Calculated properties

Q: What does r2SCAN+rVV10 give for the reaction OH* + PhSH → SPh* + H2O (PhSH = benzenethiol) on amorphous Al2O3 with 7.2 OH per nm² (1.11 nm² cell) (remark: one patch of a glass that a learned potential made; the slab has a lower form)?
A: The H-O distance at the transition state (a bond that the reaction forms) is 1.04 Å, the Al-S distance at the transition state (a bond that the reaction forms) is 2.94 Å, the S-H distance at the transition state (a bond that the reaction breaks) is 1.95 Å, the Al-O distance at the transition state (a bond that the reaction breaks) is 1.88 Å, the lower bound on the transition state's imaginary frequency is 130 cm-1 and the zero-point correction to the transition-state energy (relative to the separated reactants) is 0.11 eV.

Task: estimate the r2SCAN+rVV10 result for the reaction FC6H4NH2 → FC6H4NH2* (which only swaps a proton with the surface) on a-HfO<sub>2</sub> slab with 6.7 surface OH per nm² (in-plane cell area 1.19 nm²) (remark: one patch of a glass that a learned potential made; the saddle may be that of another motion).
Answer: H-O distance at the transition state (a bond that the reaction forms) 0.97 Å, N-Hf distance at the transition state (a bond that the reaction forms) 2.24 Å, N-H distance at the transition state (a bond that the reaction breaks) 2.55 Å, lower bound on the transition state's imaginary frequency 407 cm-1 and zero-point correction to the transition-state energy (relative to the separated reactants) 0.01 eV